| Formula | Symmetry | Functional | Remark | ΔEf [eV per atom] |
|---|---|---|---|---|
| ordered GaSb0.5PAs0.5 | No. 25 | r2SCAN | - | 0.0 |
| yttrium ruthenium aluminum antimonide YRu3AlSb | No. 187 | PET-OMat-S (machine-learned potential) | - | -0.3 |
| ZnMg2S2Se | No. 107 | r2SCAN | - | -1.2 |
| ordered Ga0.25In0.75P0.75As0.25 | No. 6 | PET-OMat-S (machine-learned potential) | - | -0.2 |
| Ru6CoIr | Pm-3 | MACE-MPA-0 (machine-learned potential) | - | 0.4 |
| neptunium silicide NpSi3 | No. 123 | PBEsol | - | -0.3 |
| In2CoSn | F-43m | PBEsol | - | 0.5 |
| ordered HgGaS1.5Te0.5 | No. 6 | PET-OMat-S (machine-learned potential) | - | -0.2 |
| tin rhenium telluride SnReTe4 | No. 12 | PBEsol | doubtful: it includes the strain energy of another functional's geometry | 0.1 |
| ScHg2AgSe2S2 | No. 1 | HSE06 | doubtful: it includes the strain energy of another functional's geometry | -0.7 |
| SnCd2SSe2 | No. 164 | SCAN | doubtful: it includes the strain energy of another functional's geometry | -0.5 |
| intermetallic Ti5WRu4 | No. 123 | r2SCAN | - | -0.7 |